1. Co3NiAl4 (Im-3m): DFT-r2SCAN (remark: doubtful: it includes the strain energy of another functional's geometry) energy of mixing ΔE_mix (reference states: NiAl and CoAl, both in space group Pm-3m) 0.264 meV atom⁻¹